First-principles data

When the reaction HfCl3(OH)(g) → HfCl3(g) + OH(g) is calculated with PBE0-D3(BJ)//ωB97X-D3(BJ) (remark: not checked against measurements), the bond dissociation energy at 0 K is 5.63 eV.